Calculated properties

With r2SCAN, we obtain for the cadmium zinc selenide Cd₄ZnSe₅ (space group I-4, tetragonal) ((001) plane strained biaxially by -3.6%, remaining dimensions unchanged) a hole eff. mass (directional harmonic avg.) of 0.250 m_e, an elastic strain energy of 29.45 meV per atom and a mean in-plane stress σ_∥ (positive = tensile) of -4.881 GPa.

With r2SCAN, we obtain for langasite-type La₃Ga₅SnO₁₄ ((0001) plane strained biaxially by -3%, remaining dimensions unchanged) (remark: doubtful) a hole eff. mass (directional harmonic avg.) of 3.264 m_e.